Simulation summary

At the revTPSS level, CuAu-ordered Ga₀.₅Al₀.₅N (P4̄m2, No. 115) shows a volume per atom of 11.0 Å^3/atom.